Calculated properties

* orthorhombic BaSn2S5 in #56, (001) surface, Ba termination above 3 S, from the bulk band edges: HSE06 E_vac − E_CBM 3.37 eV
* cubic Ag3Sn2Ge3P6 in #217, (110) surface, Ag2Sn2P2 termination above 2 Ag, from the bulk band edges: HSE06 E_vac − E_CBM 4.27 eV
* Ca3La2Si4 in P21/c, (11-1) surface, ending in half a plane of Ca over La, from the bulk band edges: HSE06 E_vac − E_CBM 2.15 eV
* AgBi2F12 in P-1, (001) surface, ending in F over F and BiF, from the bulk band edges: HSE06 E_vac − E_CBM 8.21 eV